Computed values

compound  functional  energy of formation from the binary constituents [meV/atom]
1.4-µm-thick AlGa3As3P layer doped at 1 × 10¹⁵ cm⁻³  PBEsol  18.3
wurtzite (2H) AlGa3N4 layer 25 µm thick with a dopant density of 2 × 10^15 cm^-3  PBEsol  4.1
1.15-µm-thick GaAs layer doped at 1 × 10¹⁵ cm⁻³  PBEsol  0.0
−1.3%-strained AlIn3Sb4  PBEsol  4.7
10 µm of 2H-BN, doped to 2e16 cm⁻³  PBEsol  16.4
+1.5%-strained Ga3InAs4  PBEsol  17.3
4H-SiC (thickness 10 µm, doping 2e15 cm⁻³)  PBEsol  0.0
GaInAs2 at +1.7% strain  PBEsol  20.0
0.96-µm-thick Al2AsSb layer doped at 1 × 10¹⁵ cm⁻³  PBEsol  33.3
wurtzite (2H) GaN layer 15 µm thick with a dopant density of 8 × 10^15 cm^-3  PBEsol  0.0
10 µm of 2H-AlGaN2, doped to 1e16 cm⁻³  PBEsol  7.9
10-micron layer of the 4H polytype of carbon with 2 × 10¹⁵ dopant atoms per cm³  PBEsol  9.4
3C-AlGa3N4 (20 µm thick, doping 4e15 cm⁻³)  PBEsol  11.9
0.6-µm-thick Al3GaP4 layer doped at 1 × 10¹⁵ cm⁻³  PBEsol  3.1
10 µm wurtzite AlN layer with a doping concentration of 2×10¹⁶ cm⁻³  PBEsol  0.0
0.7-µm-thick AlP layer doped at 1 × 10¹⁵ cm⁻³  PBEsol  0.0